According to DFT-r2SCAN, Sc2Cu2Zn in Immm has a (ρλ)_max (worst transport axis) of 13.2 ×10⁻¹⁶ Ω m² and a transport spin polarisation of 0.0 %. At the r2SCAN+U level, SrCr3(BO3)4 in R32 shows a (ρλ)_max (worst transport axis) of 106 ×10⁻¹⁶ Ω m² and a transport spin polarisation of 100 %. According to DFT-r2SCAN, NbMn2Pt3 in P4/mmm has a (ρλ)_max (worst transport axis) of 40.3 ×10⁻¹⁶ Ω m². At the DFT-r2SCAN level, BaYTl2 in P4/mmm shows a (ρλ)_max (worst transport axis) of 34.2 ×10⁻¹⁶ Ω m². According to DFT-r2SCAN, Mg4Ni5Sb4 in R3m has a (ρλ)_max (worst transport axis) of 24.4 ×10⁻¹⁶ Ω m². At the DFT-r2SCAN level, YMgRu in P2_1/c shows a (ρλ)_max (worst transport axis) of 28.3 ×10⁻¹⁶ Ω m². According to r2SCAN+rVV10, La5Bi4Te in Immm has a (ρλ)_max (worst transport axis) of 47.3 ×10⁻¹⁶ Ω m². According to DFT-r2SCAN, Sc3ON2 in Immm has a (ρλ)_max (worst transport axis) of 15.8 ×10⁻¹⁶ Ω m².